First-principles data

Calculations on Sr₈Mn₃RuO₁₆ [I4/mmm, #139] with r2SCAN+U (remark: metallic, and in good metals electrons carry most of the heat) yield a Pugh's ratio B/G of 1.74, a vl of 6.55 km/s, a shear sound velocity of 3.74 km/s, a Debye velocity of 4.15 km/s, a θ_Debye of 522 K and a minimum lattice thermal conductivity of 1.4 W/m-K. With r²SCAN, we obtain for La₂Zn₅Ge [Cmcm, #63] (remark: metallic, and in good metals electrons carry most of the heat) a Pugh's ratio B/G of 1.68, a vl of 4.42 km/s, a shear sound velocity of 2.55 km/s, a Debye velocity of 2.83 km/s, a θ_Debye of 308 K and a minimum lattice thermal conductivity of 0.71 W/m-K. Calculations on Zr2Ti3Ni2 [C2/m] with r²SCAN (remark: metallic, and in good metals electrons carry most of the heat) yield a Pugh's ratio B/G of 3.24, a vl of 5.43 km/s, a shear sound velocity of 2.54 km/s, a Debye velocity of 2.86 km/s, a θ_Debye of 331 K and a minimum lattice thermal conductivity of 0.88 W/m-K. With r²SCAN, we obtain for Pd₂Cu₃Zn₃ [Pmmm, #47] (remark: metallic, and in good metals electrons carry most of the heat) a Pugh's ratio B/G of 2.95, a vl of 4.81 km/s, a shear sound velocity of 2.33 km/s, a Debye velocity of 2.61 km/s, a θ_Debye of 331 K and a minimum lattice thermal conductivity of 0.95 W/m-K.